DFT results

At the PBEsol+SOC level, the (110) surface plane of USb [Pm-3m] (t_film = 13.0 Å) shows an E_surf of 1.0 J/m².
At the PBEsol level, the (110) surface plane of RuPt5Pd4 [P4/mmm] (t_film = 5.8 Å) shows an E_surf of 2.3 J/m².
According to PET-MAD-S 1.6 (machine-learned potential), the (11-20) surface plane of C40 TaSi2 [P6422] (t_film = 3.2 Å) has an E_surf of 2.0 J/m².
At the HSE06 level, the (11-20) surface plane of CuZnTe2 [P3m1] (t_film = 4.1 Å) (remark: doubtful: it includes the strain energy of another functional's geometry) shows an E_surf of 0.2 J/m².
According to LDA+SOC, the (100) surface of WFeIr2 [I4/mmm] (3.8 Å film) (remark: doubtful: it includes the strain energy of another functional's geometry) has an E_surf of 3.5 J/m².
At the WC level, the (001) surface of scheelite-type CaMoO4 [I41/a] (5.7 Å film) (remark: doubtful: it includes the strain energy of another functional's geometry) shows an E_surf of 0.4 J/m².
At the optPBE-vdW level, the (311) surface of NiSi2 [Fm-3m] (19.5 Å film) (remark: doubtful: it includes the strain energy of another functional's geometry) shows an E_surf of 1.2 J/m².
According to PET-MAD-S 1.6 (machine-learned potential), the (100) surface of GeSc2Te4 [I-4m2] (8.8 Å film) has an E_surf of 0.3 J/m².
At the N12 level, the (10-10) surface of LiRhSe2 [P-3m1] (13.0 Å film) shows an E_surf of 0.7 J/m².
According to SevenNet-l3i5 (machine-learned potential), the (101) surface plane of BaSr2Sc2O6 [I4/mmm] (t_film = 8.0 Å) has an E_surf of 0.6 J/m².
At the MS-B86bl level, the (11-20) surface plane of Al2C [P63/mmc] (t_film = 9.3 Å) (remark: doubtful: it includes the strain energy of another functional's geometry) shows an E_surf of 1.6 J/m².
At the PBEsol+D3(BJ) level, the (100) surface plane of alpha-Mg2C3 (t_film = 7.9 Å) (remark: doubtful: it includes the strain energy of another functional's geometry) shows an E_surf of 1.7 J/m².
According to PBEsol, the (010) surface plane of Ca3Cu2O5 [Immm] (t_film = 7.6 Å) has an E_surf of 1.2 J/m².
According to PBEsol, the (110) surface of Cs2Pt2NiSe4 [Fmmm] (11.3 Å film) has an E_surf of 0.8 J/m².
At the HSE12+SOC level, the (100) surface of TaRhCoZn [I-4m2] (8.0 Å film) (remark: doubtful: it includes the strain energy of another functional's geometry) shows an E_surf of 2.7 J/m².
According to HISS, the (110) surface plane of BaGeP2 [I-42d] (t_film = 10.2 Å) (remark: doubtful: it includes the strain energy of another functional's geometry) has an E_surf of 0.5 J/m².
At the PBEsol+D3(BJ) level, the (010) surface of Cd5S3Se2 [Imm2] (10.5 Å film) (remark: doubtful: it includes the strain energy of another functional's geometry) shows an E_surf of 0.6 J/m².
At the PET-OMat-S (machine-learned potential) level, the (10-10) surface plane of Y3PTe2 [P-3m1] (t_film = 7.1 Å) shows an E_surf of 0.9 J/m².
According to r2SCAN+rVV10, the (10-10) surface plane of Sc3GaO [P63/mmc] (t_film = 5.3 Å) has an E_surf of 1.5 J/m².
According to PET-OMat-S (machine-learned potential), the (100) surface of CoAl3 [P42/mnm] (6.2 Å film) has an E_surf of 1.8 J/m².
According to PBEsol, the (10-10) surface plane of Ni2Cu7 [P-31m] (t_film = 11.2 Å) has an E_surf of 2.2 J/m².
According to HSE12s, the (100) surface plane of Rb2ZnAsH [P21/m] (t_film = 13.4 Å) (remark: doubtful: it includes the strain energy of another functional's geometry) has an E_surf of 0.1 J/m².
At the optPBE-vdW level, the (110) surface plane of Pd4AuSn [C2/m] (t_film = 14.2 Å) (remark: doubtful: it includes the strain energy of another functional's geometry) shows an E_surf of 1.4 J/m².
At the LDA level, the (110) surface plane of VW3 [Fm-3m] (t_film = 6.6 Å) shows an E_surf of 3.9 J/m².